[DFT-HSE06] ordered CdGe₀.₅Si₀.₅As₂ (space group I4̄, no. 82): calculated energy band gap = 0.93 eV
[r2SCAN+DMFT at 600 K with a fixed double counting, paramagnetic] Al₃Ni₅ (space group Cmmm, no. 65): DMFT-calculated electronic gap of the paramagnet = 0.0 eV, DMFT quasiparticle mass enhancement m*/mb = 1.26, linear specific-heat coefficient γ (DMFT, per f.u.) = 10.1 mJ/(mol K²), maximum DMFT instantaneous local moment √⟨m_z²⟩ = 0.96 μB, largest persistent on-site moment along one axis in the paramagnetic DMFT solution = 0.06 μB